DFT results

compound	symmetry	system	functional	remark	result
Ga2AlAs3	C2	-	GGA-PBEsol	-	longitudinal speed of sound in a polycrystal 5.146 km/s; transverse speed of sound in a polycrystal 2.963 km/s; elastic Debye temperature 345.9 K
GaAl2N3	-	(010)-oriented slab, parent-cubic {110} orientation, thickness of about 14 Å, with replacement of the outermost aluminum by boron	r²SCAN	-	calculated band gap 2.4 eV
La3Bi2Te	Immm	(001) surface, 13.8 Å film	GGA-PBEsol	-	density of states within about 0.2 eV of the Fermi level 0.569 states/eV per atom
HgB2C8N8	P-3m1, no. 164	two-dimensional structure, thickness 1 layer	r2SCAN+D3(BJ)+SOC	-	cleavage energy 0.3 J/m2
CoCu2Al4	R-3m, no. 166	-	DFT-LDA	-	density of states within about 0.4 eV of the Fermi level 0.473 states/eV per atom; spin polarisation near the Fermi level -17.13 %; largest spin moment on one atom 0.638 μB
Ag2Cu7	R-3, no. 148	(11-20) slab, film thickness 9.1 Å	DFT-LDA	doubtful	density of states within about 0.2 eV of the Fermi level 0.326 states/eV per atom
Ca2TaPt3Si4	C222, no. 21	point defect Au_{Pt} (4-fold site), 1/9 substitution	MACE-MPA-0 (machine-learned potential)	-	substitution energy 1.2 eV
HgZn5S6	P3m1	neutral Zn vacancy (site 1 of 5), 36-atom cell, from the pure elements	MS1	doubtful: it includes the strain energy of another functional's geometry	formation energy 4.2 eV
InAl3P2As2	R3m, no. 160	point defect Se_{P} (next to 1 Al and 3 In), 1/8 substitution	r²SCAN	-	lattice constant a 4.028 Å; lattice constant c 39.43 Å; mean distance from the doped site to its 4 nearest neighbours 2.627 Å; change in volume per atom 0.559 %
In4As3Sb	I-42m, no. 121	point defect As_{Sb} (q = 0), 32-atom host supercell, chemical potentials taken from the elemental phases	r²SCAN	-	formation energy -0.3 eV
Ti3Au5	P4/mmm, no. 123	-	HSE	-	density of states within about 0.2 eV of the Fermi level 0.360 states/eV per atom; spin polarisation near the Fermi level 11.82 %; largest spin moment on one atom 0.854 μB
MgHgTe2	I-42d, no. 122	-	HSE	-	lattice constant a 6.499 Å; lattice constant c 13.08 Å; density 5.774 g/cm³; mean distance to the nearest neighbour 2.809 Å; shortest distance between two atoms 2.797 Å
HfNi7As2	I4/mmm, no. 139	-	PBEsol+DMFT	-	largest lasting moment of a d shell in the paramagnet 0.115 μB; largest instantaneous moment of a d shell 1.011 μB; mass enhancement of the quasiparticles 1.337
Sr2CuO2ClBr	I4mm, no. 107	point defect La_{Sr} (site 1 of 2), 1/10 substitution	r²SCAN	doubtful	substitution energy -1.7 eV
Y5S6	C2/m, no. 12	-	SOGGA	-	density of states within about 0.4 eV of the Fermi level 0.350 states/eV per atom
Hf3SiN	Cmcm, no. 63	(110) slab, film thickness 12.9 Å	HSE	doubtful: it includes the strain energy of another functional's geometry	surface energy 2.4 J/m2
Zn4S3Se	Pmc2_1, no. 26	-	CAM-B3LYP	-	calculated widest gap near the Fermi level 5.662 eV; calculated gap between filled and empty levels 5.662 eV
Sr3SSe2	P-3m1, no. 164	point defect S_{i} (q = 0), 24-atom host supercell, chemical potentials taken from the elemental phases	GGA-PBEsol	-	formation energy 1.3 eV
Cs2Na2LiBr5	C2/m	-	HSE	doubtful: the cell and its end members may not have kept one structure	energy of mixing from Cs2Li3Br5 and Cs2Na3Br5 in the C2/m structure 35.92 meV/atom
Au2AgZn	P4/mmm, no. 123	(110) slab, film thickness 10.4 Å	r2SCAN+SOC	-	surface energy 1.0 J/m2
Rb3BiF6	R3	neutral F vacancy (site 2 of 2), 30-atom cell	r2SCAN+rVV10	-	net spin moment of the cell 1 μB; largest spin moment on one atom 0.159 μB
InAl4As4Sb	R3m, no. 160	(11-20) slab, film thickness 8.3 Å	r2SCAN+SOC	doubtful: it includes the strain energy of another functional's geometry	surface energy 0.7 J/m2
Pd2AuIn	P4/mmm, no. 123	point defect C_{i} (q = 0), 32-atom host supercell, chemical potentials taken from the elemental phases	r²SCAN	-	formation energy 3.5 eV
Ta4W5	I4/mmm, no. 139	(101) slab, film thickness 12.1 Å	r²SCAN	-	work function 3.9 eV